First-principles data

Crystal & Symmetry & System & Method & Remark & Result & observed \\
\hline
strontium and titanium co-doped zinc blende GaN, 16.7 at.% Sr and 16.7 at.% Ti on the cation sublattice & - & zero external stress, random alloy modelled by one Ga$_{32}$Sr$_{8}$Ti$_{8}$N$_{48}$ SQS & r²SCAN+rVV10 & not checked against measurements & a-axis lattice parameter 4.671 Å & - \\
magnesium and tungsten co-doped zinc blende GaN, 37.5 at.% Mg and 12.5 at.% W on the cation sublattice & - & zero external stress, random alloy modelled by one Ga$_{24}$Mg$_{18}$W$_{6}$N$_{48}$ SQS & r2SCAN & not checked against measurements & a-axis lattice parameter 4.623 Å & - \\
layered hexagonal (held flat) GaN with Mg on 8.33% of the cation sites and Ta on 4.17% of the cation sites & - & stress-free, one quasi-random Ga42Mg4Ta2N48 cell & LDA & not checked against measurements & a-axis lattice parameter 3.312 Å; c 4.627 Å & - \\
zinc blende Zn0.67Mg0.33O with Se on 4.17% of the anion sites & - & stress-free, one quasi-random Zn32Mg16O46Se2 cell & r2SCAN & not checked against measurements & a-axis lattice parameter 4.596 Å & - \\
cubic Y$_{2}$O$_{3}$ (yttrium oxide) & #206 & bixbyite structure & RPBE & - & a-axis length 10.743 Å & a = 10.6 Å (bixbyite, phase in directionally solidified NiO-Y2O3 eutectic, X-ray diffraction) \\
gallium and gadolinium co-doped zinc blende AlN, 4.17 at.% Ga and 4.17 at.% Gd on the cation sublattice & - & zero external stress, random alloy modelled by one Al$_{44}$Ga$_{2}$Gd$_{2}$N$_{48}$ SQS & LDA & not checked against measurements & a-axis lattice parameter 4.384 Å & - \\
rocksalt-structured AlN with 8.33% of its cation sites taken by Be and 8.33% by Zr & - & zero external stress, random alloy modelled by one Al$_{40}$Be$_{4}$Zr$_{4}$N$_{48}$ SQS & PBEsol & not checked against measurements & a-axis lattice parameter 4.102 Å & - \\
layered hexagonal ZnO doped with 25 cat% Cd, held flat & - & ε$_{xx}$ = ε$_{yy}$ = -3% referred to the wurtzite phase's (0001) plane, one SQS realization, Zn$_{36}$Cd$_{12}$O$_{48}$ & PBEsol & not checked against measurements & a-axis lattice parameter 3.221 Å; c 5.771 Å & - \\
layered hexagonal phase of Zn$_{0.67}$Mg$_{0.33}$O with tin on 4.17% of the cation sites and a compensating cation-vacancy concentration of 4.17% of those sites, constrained to stay flat & - & zero external stress, random alloy modelled by one Zn$_{28}$Mg$_{16}$Sn$_{2}$O$_{48}$ SQS & PBEsol & not checked against measurements & a-axis lattice parameter 3.456 Å; c 4.384 Å & - \\
KTaO$_{3}$ perovskite & - & (111)-oriented film, biaxial strain +2%, space group Cm (No. 8), pc axes with a ≤ b ≤ c & LDA & not checked against measurements & cell length a 3.989 Å; unit-cell edge length b 3.989 Å; lattice constant c 3.989 Å; V$_{cell}$/Z 63.41 Å³; mean metal–anion–metal bridging angle between octahedra 179.3 deg; maximum deviation of the cell angles from 90° 1.4 deg & - \\
layered hexagonal (held flat) Al0.75Sc0.25N with Si on 6.25% of the cation sites and compensating vacancies on 2.08% of the cation sites & - & clamped to the wurtzite phase's (0001) plane at +1% biaxial strain, one quasi-random Al32Sc12Si3N48 cell & r²SCAN+rVV10 & not checked against measurements & a-axis lattice parameter 3.244 Å; c 4.442 Å & - \\
layered hexagonal AlN doped with 8.33 cat% Sb, held flat & - & zero external stress, random alloy modelled by one Al$_{44}$Sb$_{4}$N$_{48}$ SQS & r2SCAN & not checked against measurements & a-axis lattice parameter 3.361 Å; c 4.224 Å & - \\